Computed values

| Crystal | Space group | Case | Functional | Remark | Result |
|---|---|---|---|---|---|
| As dangling bond (backed by two Ga and one In) with added OH near the interface of Al2O3 on In0.5Ga0.5As(110) | - | 0.6 Å into In0.5Ga0.5As from interface 1 (top (110) face of In0.5Ga0.5As, in contact with Al2O3) | r2SCAN | one site in one model; the defect moves or rebonds away from this site; the site was built around H, so may be tight; a lower structure may be missing; the passivant doesn't stay bonded at the defect; its depth differs with its charge; not checked against measurements | dissociation energy into the defect plus a free OH radical (positive if bound), charge -1 conserved 3.44 eV; Eb(OH) relative to the isolated OH radical, Eb > 0 if bound, EF = EV of In0.5Ga0.5As 3.51 eV; energy to remove the bound OH as a free radical, with EF at mid-gap of In0.5Ga0.5As 3.60 eV; E_bind (> 0 for bound) with respect to free OH•, EF at CBM(In0.5Ga0.5As) 3.70 eV |
| Zn2SnO4 | P4122 | Co on Sn's site | DD-RSH-CAM | this charge state isn't settled | nearest-neighbor Co-O distance (charge state -1) 1.95 Å; distance of the Co atom from the lattice site, charge -1 0.01 Å |
| cubic yttrium sesquioxide | - | Y-site Al paired with a H interstitial, charge +2, spin 1/2, on the Y site with 6 O at a mean 2.28 Å, about C1 symmetry, nucleus: O with 4 Y at 2.23 to 2.38 Å, 2.75 Å from the atom with the most spin | r2SCAN on HSE06 geometries | in a test radical the isotropic part was over 25% off the all-electron value | ¹⁷O Fermi contact term -19.5 MHz; ¹⁷O anisotropic HFCC A_aniso (A∥ = A_iso + 2A_aniso) -17.0 MHz |
| MoO2F2 on CO-precovered Mo(110) (10.7 CO/nm²) | - | periodic surface cell of 1.12 square nanometres | rev-vdW-DF2 | - | shortest Mo-Mo bond length at the adsorbate/surface interface 2.86 Å; minimum bond length from adsorbed-species oxygen to surface molybdenum 2.04 Å; maximum Mo–F bond distance in the adsorbate 1.86 Å; maximum Mo–O bond distance in the adsorbate 2.06 Å |
| amorphous Ga-Zn-O with Ga:Zn = 5:1 | - | Ga atom (bonded to 4 O; 1.64 Å from the defect) at an O vacancy (charge 0; the missing O was bonded to 3 Ga; nearest metals Ga at 1.6 Å, Ga at 1.6 Å, Ga at 2.9 Å, Zn at 3.7 Å and Ga at 3.7 Å) | LAK on r2SCAN geometries | such values missed their lab check; a learned potential made the glass | NQCC C_Q for Ga-71 22.6 MHz |
| alpha-quartz silicon(IV) oxide | - | Si-site Hf paired with Si-site Hf, most stable geometry for each charge state | HSE06 | the supercell may bias an open shell's anisotropy; not checked against measurements | formation energy relative to the unstrained crystal at -1.5% hydrostatic volume strain, charge -1, Fermi energy at the valence band edge 154 meV; formation energy relative to the unstrained crystal at +1.5% hydrostatic volume strain, charge -1, Fermi energy at the valence band edge -148 meV; formation enthalpy change of the defect in charge state -1 with -2% equibiaxial strain in the (001) plane, Fermi energy at the valence-band edge 380 meV; strain-induced shift in formation energy for the lowest-energy defect orientation, uniaxial stress along [100], -1% strain, q = -1, EF = E_VBM 60 meV; strain-induced shift in formation energy for the lowest-energy defect orientation, uniaxial stress along [100], +1% strain, q = -1, EF = E_VBM -144 meV |
| c-diindium trioxide | - | In-site Ge paired with In-site Mg, charge +1, spin 1/2, on the In site with 6 O at a mean 2.18 Å and the In site with 6 O at a mean 2.19 Å, about C1 symmetry, nucleus: In with 6 O at 2.16 to 2.32 Å, 2.32 Å from the atom with the most spin | r2SCAN on HSE06 geometries | a lower, rearranged state exists; the isotropic part lacks core polarization | isotropic hyperfine coupling constant a_iso for ¹¹⁵In -57.2 MHz; anisotropic ¹¹⁵In hyperfine interaction constant b (A∥ = a + 2b) -2.06 MHz |
| m-zirconium(IV) oxide | - | Zr-site Ni, charge +2, spin 1, about C1 symmetry, nucleus: Ni with 6 O at 1.84 to 2.00 Å, part of the defect, 1.92 Å from the atom with the most spin | r2SCAN on HSE06 geometries | not checked against measurements; a lower, rearranged state exists | ⁶¹Ni quadrupole coupling constant 8.93 MHz |
| diffusion of the pair of substitutional P and a vacancy on Si sites along the (211) twin boundary in C11b WSi2 | - | - | RPBE | not checked against measurements | defect formation energy at the boundary minus that of the same defect in bulk WSi2 -0.53 eV |
| initially bare Ag(100), after adsorbing 3.0 F per nm² | - | removal of one surface atom as Ag(g), 1.33 nm² cell | r2SCAN+rVV10 | not checked against measurements; an upper bound | E_removal (easiest site found, any ligands from the surface) 3.60 eV |
| gallium mononitride | - | Ga-site Sn paired with a Ga-site vacancy, most stable geometry for each charge state | HSE06 | not checked against measurements | lowest eigenvalue of the elastic dipole tensor in charge state -1, with the Fermi level at the VBM (positive for lattice expansion) 8.3 eV; P2 (principal elastic dipole components ordered P1 ≤ P2 ≤ P3, positive = expansive), q = -1, EF = E_VBM 10.1 eV; largest elastic dipole eigenvalue at charge -1, Fermi energy at the valence-band maximum (positive if the lattice expands) 12.6 eV |
| AlP (F-43m) at 6.25% C occupancy of the P site (1.5×10²¹ C atoms per cm³) | - | periodic charge-neutral doping, pristine r2SCAN lattice constants, SOC not included | r2SCAN | not checked against measurements | dopant-induced VB edge shift (host-core reference) 0.139 eV; spectral weight PKm(k) of the valence band edge state 98 %; C share of the VB edge 4.2 %; doping-induced conduction band edge shift (aligned at the host cores) 0.114 eV; band-unfolding weight of the CBM state 98 %; C character at the bottom of the conduction band 2.0 % |
| elementary step Ni(NO)* → Ni* + NO* on the Al-terminated Ni2Al3(10-11) slab | - | - | harmonic transition-state theory on r2SCAN+rVV10//rev-vdW-DF2 | the same calculation in rev-vdW-DF2 missed its lab check on barriers; a ligand is bound by another atom than usual | log10 kf(200 °C) in s⁻¹ 9.7; log10 kf(300 °C) in s⁻¹ 10.2; log10 kf(400 °C) in s⁻¹ 10.6 |
| clean Al(111) | - | Cl atom (bonded to W, and to Al of the surface; one of 4 alike) of intact adsorbed WCl5, surface concentration Γ = 0.91 nm⁻² | PBEsol ΔSCF on r2SCAN+rVV10 geometries | its lab check passed, but had no case like this; may be in another magnetic state | Cl 2p3/2 BE (vs. EF, one-point calibration to experiment) 198.61 eV |
| monolayer boron phosphide on a polar monolayer of α-In2Se3-type Ga2S3 | - | 2×2 on √3×√3 cells, rotated by 30°, the polar layer strained to fit, as the polar layer's dipole switches from away from boron phosphide to toward it | HSE06-D3(BJ) on r2SCAN+rVV10 geometries | not checked against measurements | energy change per unit area 0.75 meV Å⁻²; change in electrostatic potential difference (top vacuum minus bottom vacuum) 3.026 V |
| BPSG (Si28B6P4O75 model, Si:B:P = 14:3:2) | - | reaction Si-O + HCl → Si-Cl + H-O of one molecule with one Si-O bond, attack at the Si of one SiO4 unit, 1.61 Å bond taken as typical, leaving O shared by 2 Si with a bridging angle of 150° | rev-vdW-DF2 on r2SCAN+rVV10 geometries | barely checked against measurements; the glass is a bond-switching model; probably about 0.2 eV too low, to judge by coupled cluster on molecules | TS energy (relative to the isolated molecule and bare glass) 1.60 eV; Ea (from the molecule's lowest state next to the bond) 1.93 eV |
| AlI(ads) → Al(ads) + I(ads) on CoAl(110) (Al/Co termination) with 5.5 P nm⁻² preadsorbed | - | periodic surface cell of 0.91 square nanometres | harmonic transition-state theory on r2SCAN+rVV10//rev-vdW-DF2 | the same calculation in rev-vdW-DF2 missed its lab check on clean surfaces' barriers; the slab's lower magnetic state isn't used | log10 of the reactive sticking probability at 300 °C 0.0 |
| Gd dopant on the Hf site at the 180° (110) domain wall in orthorhombic Pca2_1 Hf0.5Zr0.5O2 | - | tetragonal order reversed, polar layers in registry, cation planes alternating along the c axis, q = -1 e, defect site (0, 0, 0) referred to the non-polar parent cell, 1 defect / 74 Å² of wall | r2SCAN+rVV10 | - | minimum bond length at Gd in the minimum-energy configuration at the domain wall 2.19 Å; Bader atomic charge of Gd in the minimum-energy configuration at the domain wall 2.20 e; distance from Gd to its nearest bonded neighbor in the preferred domain 2.18 Å; QB(Gd), lower-energy domain 2.20 e |
| sinoite (disilicon dinitride oxide) | - | N-site C paired with a N antisite on the O site, charge -1, spin 1/2, about C1 symmetry, nucleus: Si with 4 N at 1.62 to 1.77 Å, 4.38 Å from the atom with the most spin | DD-PBE0 on HSE06 geometries | the isotropic part lacks core polarization | ²⁹Si isotropic hyperfine coupling constant -24.0 MHz; ²⁹Si anisotropic hyperfine parameter b (with A∥ = a + 2b) -2.33 MHz |
| β-trisilicon tetranitride | P63/m, No. 176 | Ir interstitial, charge +1, spin 1, about S6 symmetry, nucleus: Si with 4 N at 1.71 to 1.76 Å, 2.81 Å from the atom with the most spin, mean of 6 alike | PBEsol on HSE06 geometries | - | local spin population from Voronoi analysis -0.002 electrons |
| self-trapped holes (a peroxide at charge +2) in amorphous Ga-Zn oxide (Ga:Zn = 1:5) | - | on atoms within a few Å of an O site at the VBM, initial O–Zn bond lengths 1.90, 1.98, 1.98 and 2.01 Å | r2SCAN | a learned potential made the glass; not checked against measurements, and a related check on crystals missed; a single hole may be bound too weakly; one site in one model; includes a lasting rearrangement of the glass; the holes would rather be in the valence band | effective Hubbard correlation energy U of the defect -0.06 eV |
| free-standing 2H-WSe2 ML with Co at one W site and an H atom adsorbed beside it | - | - | HSE06 | such values missed their lab check | trap level Et − Ev (2−/1−) 2.15 eV; trap depth Ec − Et (2−/1−) -0.07 eV; ε(-1/-2) vs. vacuum -3.33 eV |
| hexagonal (wurtzite) ZnO(10-10), starting from the bare surface, with 2 F in place of O at 6.0 per nm² | - | recoil ejection of ZnF from the surface, Zn at z_top − 0.75 Å (z_top = highest atom), ZnF kicked as one unit along the outward normal with its shared ligands, bonded to the surface via 1 Zn-O, 2 Zn-F and 1 F-Zn, A = 1.34 nm², T = 0 K | RPBE on r2SCAN geometries | not checked against measurements | frozen-geometry removal energy E_rem of neutral ZnF 6.54 eV |
| gaseous CoH(cod) | - | name: (1,5-cyclooctadiene)hydridocobalt | ωB97M-V without VV10//ωB97X-D3(BJ) | not checked against measurements; a ground state's spin is unsure | electronic contribution to the mean static polarizability 18.1 Å³ |